Simulation summary

bare α-Al₂O₃ (0001) substrate by r²SCAN ΔSCF on r²SCAN+rVV10 geometries (remark: its calibration, in a metal, may not carry over) -> Al 2p3/2 core-level binding energy of an interior atom about 3 Å below the surface (relative to vacuum, calibrated against one experimental peak) 78.69 eV